First-principles data

optB88-vdW on rev-vdW-DF2 geometries predicts that an ordered monolayer of the sulfonic acid C4H10O3S (R-SO3H → RSO3* + ½ H2, R = butyl) on pristine Al(111) (molecular coverage 3.63 nm⁻², 1 per periodic cell) (remark: this kind of calculation missed its lab check; such changes were mostly too negative; noisy by about 0.05 eV; a thicker slab binds a little more weakly) has a change in work function on coating of -0.53 eV.

optB88-vdW on rev-vdW-DF2 geometries gives an ordered monolayer of the alcohol C18H38O (R-OH → RO* + ½ H2, R = octadecyl) on pristine Pt(111) (molecular coverage 4.28 nm⁻², 2 per periodic cell) (remark: this kind of calculation missed its lab check; such changes were mostly too negative; noisy by about 0.05 eV) a change in work function on coating of -1.04 eV.

optB88-vdW on rev-vdW-DF2 geometries gives an ordered monolayer of the alcohol C8H18O (R-OH → RO* + H*, R = octyl, H* on a surface anion) on bare wurtzite ZnO(10-10) (4.47 molecules per nm², 3 per cell) (remark: this kind of calculation missed its lab check; such changes were mostly too negative; protons moved, so the layer isn't quite the equation's product) a change in work function on coating (the step in the vacuum level, with no band bending) of -1.00 eV.

optB88-vdW on rev-vdW-DF2 geometries predicts that an ordered monolayer of the carboxylic acid C13H26O2 (R-COOH → RCOO* + H*, R = dodecyl, H* on a surface anion) on uncoated rutile-phase GeO2(110) (molecular coverage 3.74 nm⁻², 2 per periodic cell) (remark: this kind of calculation missed its lab check; sensitive to the slab's thickness; such changes were mostly too negative) has a change in work function on coating (the step in the vacuum level, with no band bending) of -2.49 eV.

optB88-vdW on rev-vdW-DF2 geometries gives an ordered monolayer of the amine C18H39N (R-NH2 → RNH2*, R = octadecyl) on clean MgO(100) surface (molecular coverage 4.55 nm⁻², 2 per periodic cell) (remark: this kind of calculation missed its lab check; such changes were mostly too negative) a change in work function on coating (the step in the vacuum level, with no band bending) of -1.53 eV.

rev-vdW-DF2 predicts that an ordered monolayer of the alcohol C10H5F17O (R-OH → RO* + ½ H2, R = 1H,1H,2H,2H-perfluorodecyl) on clean RuAl(110) surface (molecular coverage 3.19 nm⁻², 2 per periodic cell) (remark: this kind of calculation missed its lab check; r2SCAN+rVV10's magnetism here may be an artefact; such changes were mostly too negative) has a change in work function on coating of -0.12 eV.

optB88-vdW on rev-vdW-DF2 geometries gives an ordered monolayer of the thiol C11H25NS (R-SH → RS* + ½ H2, R = 11-aminoundecyl) on pristine Ta(110) (molecular coverage 4.35 nm⁻², 1 per periodic cell) (remark: this kind of calculation missed its lab check; such changes were mostly too negative; noisy by about 0.05 eV; its size may be too small, as electrons may leak into the layer) a change in work function on coating of -3.17 eV.

r2SCAN+rVV10 on rev-vdW-DF2 geometries predicts that an ordered monolayer of the carboxylic acid C8H8O2 (R-COOH → RCOO* + ½ H2, R = benzyl) on pristine Rh(111) (molecular coverage 4.02 nm⁻², 2 per periodic cell) (remark: this kind of calculation missed its lab check; such changes were mostly too negative) has a change in work function on coating of -1.24 eV.

rev-vdW-DF2 gives an ordered monolayer of the carboxylic acid C12H22O2 (R-COOH → RCOO* + ½ H2, R = undec-10-enyl) on clean TiN(100) surface (molecular coverage 3.2 nm⁻², 2 per periodic cell) (remark: this kind of calculation missed its lab check; such changes were mostly too negative) a change in work function on coating of 0.29 eV.

BEEF-vdW on rev-vdW-DF2 geometries predicts that an ordered monolayer of the phosphonic acid C7H9O3P (R-PO(OH)2 → RPO3H* + ½ H2, R = benzyl) on pristine Ru(0001) (molecular coverage 3.97 nm⁻², 2 per periodic cell) (remark: this kind of calculation missed its lab check; such changes were mostly too negative) has a change in work function on coating of -2.13 eV.

BEEF-vdW on rev-vdW-DF2 geometries gives an ordered monolayer of the phosphonic acid C2H7O3P (R-PO(OH)2 → RPO3H* + ½ H2, R = ethyl) on bare Ni(111) (4.81 molecules per nm², 1 per cell) (remark: this kind of calculation missed its lab check; such changes were mostly too negative) a change in work function on coating of -1.11 eV.

r2SCAN+rVV10 on rev-vdW-DF2 geometries gives an ordered monolayer of the thiol C10H5F17S (R-SH → RS* + H*, R = 1H,1H,2H,2H-perfluorodecyl, H* on a surface anion) on clean AlN(10-10) surface (molecular coverage 2.16 nm⁻², 1 per periodic cell) (remark: this kind of calculation missed its lab check; such changes were mostly too negative) a change in work function on coating (the step in the vacuum level, with no band bending) of -0.60 eV.

r2SCAN+rVV10 on rev-vdW-DF2 geometries gives an ordered monolayer of the sulfonic acid C10H5F17O3S (R-SO3H → RSO3* + H*, R = 1H,1H,2H,2H-perfluorodecyl, H* on a surface anion) on bare GaN(10-10) (2.43 molecules per nm², 2 per cell) (remark: this kind of calculation missed its lab check; such changes were mostly too negative) a change in work function on coating (the step in the vacuum level, with no band bending) of -0.03 eV.

r2SCAN+rVV10 on rev-vdW-DF2 geometries gives an ordered monolayer of the sulfonic acid C18H38O3S (R-SO3H → RSO3* + ½ H2, R = octadecyl) on pristine Au(111) (molecular coverage 3.43 nm⁻², 1 per periodic cell) (remark: this kind of calculation missed its lab check; such changes were mostly too negative; without the herringbone reconstruction) a change in work function on coating of 0.87 eV.

r2SCAN+rVV10 on rev-vdW-DF2 geometries predicts that an ordered monolayer of the sulfonic acid C6H6O3S (R-SO3H → RSO3* + ½ H2, R = phenyl) on pristine Ir(111) (molecular coverage 3.93 nm⁻², 2 per periodic cell) (remark: this kind of calculation missed its lab check; such changes were mostly too negative) has a change in work function on coating of -3.24 eV.